Simulation summary

[rev-vdW-DF2] reaction AlH(CH₃)₂Cl* + RuCl₃* → Al(CH₃)₂Cl* + RuHCl₃* on the Al/Ru-terminated RuAl(110) surface (remark: an earlier saddle may be higher): Al-H separation at the saddle point for the dissociating bond = 2.34 Å, length of the forming H-Ru bond in the transition state = 1.94 Å, magnitude of the TS imaginary frequency with the slab atoms held fixed = 74 1/cm, net QTAIM charge on the adsorbate in the transition state = -1.15 e, ZPE correction to the forward barrier = -0.01 eV